First-principles data

formula	system	method	remark	result
perovskite BaZrO₃:N,F (1 N_O + 1 F_O per 8 f.u.)	putative ground state (lowest found), stress-free, Pmm2, pseudocubic a ≤ b ≤ c, single domain at 0 K, constant-strain (clamped) response	r2SCAN+rVV10 with PBEsol's Born charges and ε∞	this method missed its lab check; its symmetry isn't settled	mean static permittivity 45.3; static permittivity along a 43.7; static permittivity along b 43.8; static permittivity along c 48.4
monoclinic HfO₂ (P21/c) alloyed with Ba and W at 3.12% and 3.12% of the metal sites, respectively	0 GPa, Hf₃₀BaWO₆₄ quasirandom supercell, single configuration	DFT-HSE06	-	mean static permittivity (at fixed strain) 19.1; lowest principal static permittivity (at fixed strain) 15.6; middle principal static permittivity (at fixed strain) 19.6; highest principal static permittivity (at fixed strain) 22.0
Y/Mo co-doped tetragonal ZrO₂ (P42/nmc) with 6.25% Y and 3.12% Mo on the cation sites	0 GPa, Zr₂₉Y₂MoO₆₄ quasirandom supercell, single configuration	DFT-HSE06	the same calculation in r2SCAN+rVV10 missed its lab check	mean static permittivity (at fixed strain) 39.5; lowest principal static permittivity (at fixed strain) 21.8; middle principal static permittivity (at fixed strain) 46.3; highest principal static permittivity (at fixed strain) 50.5
perovskite-type BaZrO₃ incorporating 1 Y on the Zr sublattice and 1 H in the interstices per 8 formula units	most favorable arrangement found, cell and ions relaxed, space group P1, pseudo-cubic axes with a ≤ b ≤ c, monodomain fixed-strain response at 0 K	DFT-PBEsol	the same calculation in r2SCAN+rVV10 missed its lab check; the cell is polar, so this may be a frozen ferroelectric's response	mean static permittivity 51.4; static permittivity along a 45.4; static permittivity along b 61.8; static permittivity along c 47.0
Sc/V co-doped tetragonal HfO₂ (P42/nmc) with 3.12% Sc and 3.12% V on the cation sites	0 GPa, Hf₃₀ScVO₆₄ quasirandom supercell, single configuration	DFT-HSE06	the same calculation in r2SCAN+rVV10 missed its lab check; the tetragonal cell is distorted, and is tetragonal only on average; the cell is held, and may deform if free; linear only in small fields; functionals disagree widely	mean static permittivity (at fixed strain) 28.2; lowest principal static permittivity (at fixed strain) 18.5; middle principal static permittivity (at fixed strain) 31.2; highest principal static permittivity (at fixed strain) 34.7
rock-salt MgO with 2 Cd for Mg in 16 formula units	one quasi-random cell, stress-free, space group Fmmm, pseudocubic axes a ≤ b ≤ c, single domain at 0 K and fixed strain	DFT (LDA)	the same calculation in r2SCAN+rVV10 missed its lab check; r2SCAN+rVV10 misses the rise in permittivity seen in real (Be,Mg)O films	mean static permittivity 11.6; static permittivity along a 11.5; static permittivity along b 11.5; static permittivity along c 11.7
defective CaTiO₃ in the perovskite structure with 1 Ca vacancy and 1 Ti-site W per 8 f.u.	most favorable arrangement found, cell and ions relaxed, space group P1, pseudo-cubic axes with a ≤ b ≤ c, monodomain fixed-strain response at 0 K	DFT (LDA)	the same calculation in r2SCAN+rVV10 missed its lab check; the perovskite cell's tilts and polarity may come from its cation order; the cell is polar, so this may be a frozen ferroelectric's response; r2SCAN+rVV10 overestimates undoped CaTiO3's permittivity	mean static permittivity 136; static permittivity along a 137; static permittivity along b 131; static permittivity along c 140
monoclinic (P21/c) HfO₂ with S on 6.25% of the anion sites	Hf₃₂O₆₀S₄ supercell, cell shape and volume relaxed to zero stress	r2SCAN+rVV10	-	mean static permittivity (at fixed strain) 19.4; lowest principal static permittivity (at fixed strain) 16.6; middle principal static permittivity (at fixed strain) 19.9; highest principal static permittivity (at fixed strain) 21.7
rutile (101) TiO₂/GeO₂ SL	P21/c, 2:2 cation planes per period, zero-stress geometry, ideal rutile frame, monodomain, fixed strain, 0 K	r2SCAN+rVV10 with PBEsol's Born charges and ε∞	this method missed its lab check; undoped rutile TiO2 comes out much too soft	mean static permittivity 31.2; static permittivity normal to the layers 23.5; static permittivity along a 29.7; static permittivity along b 39.2; static permittivity along c 24.6
monoclinic (P21/c) Hf₀.₅Zr₀.₅O₂ with Ta on 12.5% of cation sites and N on 6.25% of anion sites	0 GPa, Hf₁₄Zr₁₄Ta₄O₆₀N₄ quasirandom supercell, single configuration	DFT-r2SCAN	-	mean static permittivity (at fixed strain) 20.2; lowest principal static permittivity (at fixed strain) 16.7; middle principal static permittivity (at fixed strain) 21.7; highest principal static permittivity (at fixed strain) 22.3
polar orthorhombic Hf₀.₅Zr₀.₅O₂ (space group Pca2_1) with 6.25% of the cations replaced by Ca and 12.5% by Ta	0 GPa, Hf₁₃Zr₁₃Ta₄Ca₂O₆₄ quasirandom supercell, single configuration	DFT-r2SCAN	-	mean static permittivity (at fixed strain) 25.3; static permittivity along the long axis a (at fixed strain) 21.6; static permittivity along b (at fixed strain) 28.0; static permittivity along the polar axis c (at fixed strain) 26.3
KNbO₃ perovskite	single-domain (111) film, -2% epitaxial strain, R3m phase, pseudocubic setting a ≤ b ≤ c, T = 0 K, fixed strain	r2SCAN+rVV10 with PBEsol's Born charges and ε∞	this method missed its lab check; the cell is polar, so this may be a frozen ferroelectric's response	mean static permittivity 51.6; static permittivity normal to the film 38.7; static permittivity along a 51.6; static permittivity along b 51.6; static permittivity along c 51.6